Crystal; Space group; System; Method; Remark; Result
silver(III) fluoride (AgF3); Pnma, no. 62; -; r2SCAN; doubtful: it includes the strain energy of another functional's geometry; heat of formation -1.17 eV per atom
ScTiGe; P4/nmm; -; MS-PBEl; -; density of states within about 0.4 eV of the Fermi energy 0.806 states/eV per atom
Ba2Au3Si; Pmm2; Ga substituting for Au (next to 2 Si), 1 in 12; HSE06; -; substitutional energy 0.18 eV
Rh3Ir3Sc2B4; P2/m, no. 10; -; AM05; -; density of states within about 0.4 eV of the Fermi energy 0.426 states/eV per atom
tetragonal caesium superoxide; -; neutral nitrogen interstitial, 24-atom cell, Cs-rich; LDA; doubtful: it includes the strain energy of another functional's geometry; E_f -1.69 eV
dicalcium nitride hydride (Ca2NH); R-3m, no. 166; (11-20) face, 3.5 Å film; r2SCAN+rVV10; -; surface energy per unit area 1.14 J/m²
Pd4Pt2Y2B; I4/mmm, no. 139; substitutional titanium impurity at the yttrium site, 25% Ti; r2SCAN+SOC; -; "density of states within about 0.4 eV of the Fermi energy 0.427 states/eV per atom; net μ_spin per cell 1.532 μ_B; maximum local spin moment 1.021 μ_B; magnitude of the largest atomic orbital magnetic moment 0.014 μ_B"
AlFeF6; R-3, no. 148; neutral antisite iron on the aluminum sublattice, 32-atom cell, from the pure elements; r2SCAN; -; E_f 5.34 eV
Ge8Si5C3; Cm, no. 8; substitutional arsenic impurity at the silicon site (site 1 of 5), 1 in 15; HSE06; doubtful: it includes the strain energy of another functional's geometry; substitutional energy 0.63 eV
ZnCaAs(110); C2/m, no. 12; 11.6 Å film; SG4; -; conduction band minimum below the vacuum level 2.88 eV
NiCo3Si4; P4/mmm, no. 123; substitutional iron impurity at the cobalt site (site 3 of 3), 16.7% Fe; WC; -; "density of states within about 0.4 eV of the Fermi energy 0.629 states/eV per atom; spin polarization around the Fermi energy -20.67 %; net μ_spin per cell 2.719 μ_B; maximum local spin moment 0.978 μ_B"
Ga6NiCo5(010); Cmmm, no. 65; 12.0 Å film; SOGGA; doubtful: it includes the strain energy of another functional's geometry; surface energy per unit area 1.75 J/m²
Zn4LaMg8; C2/m, no. 12; substitutional lithium impurity at the magnesium site (12-fold site), 1 in 16; vdW-DF; doubtful: it includes the strain energy of another functional's geometry; substitutional energy -0.14 eV
PdKH(100); Cmcm, no. 63; 8.2 Å film; HISS+SOC; -; VBM depth below vacuum 4.01 eV
Mg2Sr3; P4/mmm, no. 123; -; HISS; -; density of states within about 0.2 eV of the Fermi energy 0.857 states/eV per atom
Ni2Zr2Sc; P4/mbm, no. 127; -; MACE-MPA-0 (machine-learned potential); without LO-TO splitting; maximum zone-center phonon frequency (no LO-TO splitting) 184 cm^-1
TaTi2O6; P42/mnm; -; PBEsol; -; lowest zone-center optical phonon frequency (negative if imaginary) 58.46 cm^-1
Rb2FeSe2O6; R-3m; neutral Fe-on-Se antisite, 44-atom cell, from the pure elements; r2SCAN; -; E_f -0.78 eV
Ir2Co; C2/m; -; HSE12s; -; "density of states within about 0.4 eV of the Fermi energy 0.565 states/eV per atom; spin polarization around the Fermi energy 0.48 %; maximum local spin moment 2.523 μ_B"
In3AuCa3Ge2; P31m, no. 157; neutral antisite gold on the germanium sublattice, 27-atom cell, from the pure elements; PBEsol; -; E_f -0.25 eV
Ca2Pd2Si; Fdd2; neutral Si vacancy, 30-atom cell, from the pure elements; HSE06; doubtful: it includes the strain energy of another functional's geometry; E_f 2.44 eV
Zn2CdO3; Cmc21; (110) surface, 10.1 Å film; PBEsol; -; conduction band minimum below the vacuum level 5.06 eV
Zr3S2Se3Te; Cm, no. 8; -; HSE06+D3; -; atomic volume 26.3 Å³/atom
BiSnIn2Au2; R3m, no. 160; neutral antisite tin on the bismuth sublattice, 24-atom cell, from the pure elements; PET-OMAD-S (machine-learned potential); -; E_f -0.24 eV
PdBa2PH(010); P21/m, no. 11; 8.8 Å film; HSE06; -; VBM depth below vacuum 2.85 eV
Ga4AuZn3Mg2Sr2; Cm, no. 8; -; r2SCAN; -; "mean bond length at the Zn site for 3-fold coordination 2.530 Å; mean bond length at the Au site for 3-fold coordination 2.574 Å"
FeCo3Pd3; Imm2; (010) surface, 8.9 Å film; r2SCAN; -; work function Φ 4.44 eV
In3Al3As4Sb2; Cm; neutral Sb interstitial, 36-atom cell, from the pure elements; rev-vdW-DF2; doubtful; E_f 2.82 eV
Sn3PdSr2; Fmmm, no. 69; substitutional lithium impurity at the palladium site, 1 in 4; HSE06; -; density of states within about 0.4 eV of the Fermi energy 0.347 states/eV per atom
CoO8Cl2; -; sheet; r2SCAN; -; VBM depth below vacuum 7.71 eV
Co2Ag3CuCa4O4S4; C222, no. 21; -; MACE-MPA-0 (machine-learned potential); doubtful: the cell and its end members may not have kept one structure; mixing enthalpy with respect to I4/mmm Ca2Cu2CoO2S2 and I4/mmm Ca2Ag2CoO2S2 10.54 meV/atom
Pd4As; P-421c; (001) surface, 11.3 Å film; TM; -; density of states within about 0.2 eV of the Fermi energy 0.643 states/eV per atom